Formula	Symmetry	Method	Result
HfAlC₂	R-3m	SevenNet-0 (machine-learned potential)	compression modulus 218 GPa
Ba₂MnVO₆	Pmm2	PET-OMat-S (machine-learned potential)	V/N 13.5 Å3/atom